gas-phase Ir(hfac)(CO) + CH3CH2I oxidative addition yielding Ir(C2H5)(hfac)I(CO), hfac: hexafluoroacetylacetonate by ωB97X-D3(BJ) => Hirshfeld charge of Ir in the first reactant 0.16 e, d(C–I) of the reacting bond in the second reactant 2.13 Å, C-I Mayer BO (reacting bond, reactant 2) 1.03, Hirshfeld partial charge on C at the reaction site of the second reactant -0.08 e